Calculated properties

compound	symmetry	system	functional	remark	result	measured
VTaNb	No. 156	-	DFT (PBEsol)	-	lowest optical phonon at the zone centre (negative if imaginary) 104.5 cm⁻¹; resistivity from phonons at 300 K (in the basal plane) 33.09 μΩ cm; resistivity from phonons at 300 K (along c) 29.54 μΩ cm; electron-phonon coupling constant λ 1.162; electrons' mean free path at 300 K 1.914 nm	-
ordered LiIn0.5Ga0.5Se2	No. 82	ε_[001] = +3%, uniaxial	DFT (PBEsol)	-	volume 24 Å³ per atom	-
RuNiZnGa	No. 216	-	DFT (PBEsol)	-	bulk modulus 199 GPa	-
InB3As2Sb2	No. 5	-	HSE12	-	mean electron effective mass 0.23 electron masses	-
β-gallium(II) sulfide	-	+3.6% shear, axes [1-100] and [0001]	HSE06+D3	-	calculated smallest direct gap 2.806 eV; energy relative to the unstrained cell 0.472 meV/atom; shear stress 0.176 GPa	unstrained GaS (P63/mmc): smallest direct gap = 2.83 eV (single crystal, 298 K, E0 reflection peak at zone centre, possibly excitonic, same for both polarizations)
Ir4Sb3AsSe4	R3	-	r2SCAN meta-GGA	-	static dielectric constant 20	-
ordered Mg0.4Zn0.6O	No. 119	-	rigid-ion Morse (force field)	-	shear modulus (Hill average) 34.59 GPa; Young's modulus (Hill average) 95.79 GPa; elastic constant C11 207.4 GPa; elastic constant C12 78.48 GPa; elastic constant C13 129.6 GPa; elastic constant C33 156.5 GPa	-
Fe5Sn	No. 65	-	TM	-	net magnetic moment 2.1 μB per atom	-
BaPdTe	No. 109	-	PET-OMAD-S (machine-learned potential)	-	shear modulus (Hill average) 22.79 GPa; Young's modulus (Hill average) 60.06 GPa; elastic constant C11 82.90 GPa; elastic constant C12 31.26 GPa; elastic constant C13 41.39 GPa; elastic constant C33 107.0 GPa	-
BeGeN2	I-42d	-	DFT (PBEsol)	-	formation energy -0.7 eV per atom	-
ordered GaP0.25As0.5Sb0.25	No. 82	ε_[110] = -3%, uniaxial	SevenNet-0 (machine-learned potential)	without LO-TO splitting	highest zone-center phonon frequency 310 cm⁻¹	-
In2AlAs3	No. 156	in the unit cell of In2AlSb3	r2SCAN meta-GGA	-	mean distance to the nearest neighbour 2.731 Å; mean distance from the As site to its 4 nearest neighbours 2.784 Å	-